Calculated properties

Formula; Symmetry; Case; Theory; Remark; Result
In4Se3S; Pm; sheet, 2 layers; r²SCAN+D3(BJ); doubtful; electron affinity 4.50 eV
tetragonal Ga₂CuLaMg; I4̄m2; Mg-site Cd, 1 out of 5; DFT-PBEsol; -; substitution energy -0.09 eV